Calculated properties

compound  space group  system  theory  remark  result
near-interface trivalent silicon (two Si back bonds, one O back bond), HfO2 on Si(001)  -  0.4 Å into the Si from interface 1, the upper (001) face of Si against HfO2, total charge 0, reaction: Si-H + H2O → Si-OH + H2  DFT-HSE06  one path at one site in one model; the reactants have a lower arrangement; the start differs between HSE06 and r2SCAN; not checked against measurements  activation energy of the forward reaction 1.57 eV; energy of the final state relative to the initial state -0.49 eV
OH-terminated α-cristobalite SiO2(101) with 4.9 OH nm⁻² as single silanols  -  reaction O-H* + Ta(OEt)5 → O-Ta(OEt)4* + EtOH (first ligand exchange), 1.63 nm² cell  RPBE//r2SCAN+rVV10  not checked against measurements  energy of adsorption of the unreacted species (exothermic taken as negative) 0.42 eV; E(separated products) − E(separated reactants) 0.05 eV; net energy change from isolated reactants to isolated products at the most favorable site examined 0.10 eV; pre-desorption reaction energy E_rxn (vs. separated reactants) -0.07 eV; ΔE for desorption of the volatile product 0.12 eV
AlN(10-10) with all Al on-top sites singly occupied by NH2 and all N on-top sites by H  -  band of the wag of NH2 bonded to Al and Hf (mixed with the bend of NH bonded to three Al; one mode per cell) at the reacting site after the step N-H* + N-Hf(NH2)3* → (N)2Hf(NH2)2* + NH3 (earlier: HfCl4 binds at N-H and loses Cl as HCl, then NH3 replaces the grafted group's Cl with NH2, releasing HCl (three times)), 0.9 nm² cell  r2SCAN+rVV10  the product may have lower forms  harmonic wavenumber 901 cm-1
O vacancy in the interfacial region of orthorhombic Hf0.5Zr0.5O2(100) on amorphous Al2O3  -  5.9 Å into the orthorhombic Hf0.5Zr0.5O2 from interface 1, total charge +1, reaction: H in the O vacancy → the vacancy + H on a nearby anion  r2SCAN + harmonic transition-state theory  one path at one site in one model; only H's modes are counted, with one too many at the saddle; no tunnelling; not checked against measurements  kH/kD for the forward reaction at 125 °C 0.6; kH/kD for the forward reaction at 400 °C 0.8
F on O's site in amorphous In-Ga-Zn oxide (In:Ga:Zn = 1:4:1)  -  at an O site originally bonded to Ga at 1.81 Å, Ga at 1.91 Å, In at 2.12 Å, Fermi level at the conduction band minimum, against ½F2 and ½O2  HSE06 (relaxed in HSE06)  a learned potential made the glass; not checked against measurements; one site in one model  formation energy in charge state +1 -0.97 eV
loss of one H atom from adsorbed CH3CH2I to the Rh(111) surface, leaving CH2CH2I* and H*, at a CH2CHCH2 precoverage of 3.0 per nm²  -  1.01 nm² cell  rev-vdW-DF2  not checked against measurements; the layer rearranges into a higher form than its reference, and a lower one may exist; an adsorbed state may be short-lived  ΔE_rxn (species adsorbed separately) 0.31 eV
bixbyite In2O3  Ia-3  Ru on In's site, on the In site with 6 O neighbours at a mean 2.18 Å, net spin 2 μB at charge +1 and 1 μB at charge 0  DD-r2SCAN  the carrier changes its orbital on the way; a real capture probably passes through an excited state; such barriers missed their lab check, and real ones can be far lower  classical barrier to electron trapping by the defect in charge state +1, from configuration-coordinate curves 0.01 eV; Marcus barrier height for electron trapping at the defect with charge +1 0.01 eV
ordered Mg0.5Zn0.5Se  P-4m2  carbon dopant on a magnesium site, an ordered alloy  DFT-HSE06  -  nearest-neighbor C-Se distance (charge state -1) 1.73 Å; C displacement from the ideal lattice site, charge state -1 2.91 Å; nearest-neighbor C-Se distance (charge state -2) 1.81 Å; C displacement from the ideal lattice site, charge state -2 3.00 Å
gas-phase reaction Re(CF3)(CO)5 → Re(CF3)(CO)4 + CO  -  -  ωB97M-V//PBE0-D3(BJ)  not checked against measurements  reaction Gibbs free energy at 700 K and 1 bar 54 kJ/mol
copper  Fm-3m  Co-F pair (Co on Cu's site and F on Cu's site), 108-site supercell  DFT-r2SCAN  not checked against measurements; a lower filling of the d orbitals may be missing; only an order of magnitude, with no vibrational entropy  common logarithm of the equilibrium pair formation constant at 100 °C (pairs over the product of unbound solutes, each normalised per host atom, at infinite dilution) 1.2; common logarithm of the equilibrium pair formation constant at 400 °C (pairs over the product of unbound solutes, each normalised per host atom, at infinite dilution) 0.9
titanium  P63/mmc  free-standing 0.87 nm diameter [2-1-10] nanowire, 10 atoms per repeat  DFT-r2SCAN  magnetic here, unlike the bulk, perhaps spuriously; functionals differ widely on its moments; a lower magnetic state may have been missed  maximum atomic magnetic moment 1.03 μ_B; min. on-site moment μ_min (negative if antiparallel to μ_max) -1.03 μ_B; summed site magnetic moments Σm_i per 10-atom cell 0.01 μ_B
gallium(III) nitride  -  silicon–vacancy complex (Si_Ga–Va_Ga), charge 0, C1 symmetry, local vibrational mode: the highest of 7, mainly a stretch of N-Si  PBEsol at r2SCAN's lattice  the ground state's spin is unsure  harmonic wavenumber 909 cm-1
C interstitial near the amorphous Al2O3/amorphous InGaZn4O7 interface  -  3.5 Å into the amorphous InGaZn4O7 from interface 2, bonded to 3 O at charge +4, bonded to 1 In + 2 O at charge +2  TASK  one site in one model; includes a wider rearrangement of the stack; not converged with the cell's size; the same calculation in HSE06 missed its lab check  (+4/+2) charge transition level above the VBM of amorphous InGaZn4O7 1.07 eV
elemental silver  Fm-3m  nitrogen interstitial, most stable site, N next to 6 Ag, N taken from NH3 with release of H2  PBEsol on rescaled r2SCAN geometries  the same calculation in r2SCAN missed its lab check on heats of solution  solution energy E_sol excluding zero-point energy 4.15 eV; impurity solution energy after r2SCAN zero-point correction 3.71 eV
hydroxylated m-ZrO2(001) with 7.5 bridging OH/nm²  -  band of the bend of OH bonded to two Zr (the 2nd highest in wavenumber of 4 such; 3 modes per cell) at the reacting site after the step O-H* + HfCl4 → O-HfCl3* + HCl, 1.1 nm² cell  rev-vdW-DF2  such values missed their lab check in r2SCAN+rVV10; the product may have lower forms  mean harmonic wavenumber weighted by IR intensity 722 cm-1
fluorine-terminated m-HfO2(001) with a bridging F density of 7.6 nm⁻²  -  surface Hf atom (bonded to 5 O and F, and to 2 F of the adsorbate; 1.4 Å below the adsorbate-free surface's top heavy atom) beside reacted F2 (split into 2 × F (on Hf)), coverage 0.95 per nm²  r2SCAN ΔSCF on r2SCAN+rVV10 geometries  its lab check passed, but had no case like this; one of several forms of this termination; the surface is metastable, as it has a lower form; its calibration, in a metal, may not carry over; other products may be lower; less sure for a transition metal in a compound  Hf 4f7/2 core-level binding energy (CLBE, from the surface's pre-adsorption vacuum level, aligned to one measured peak) 22.75 eV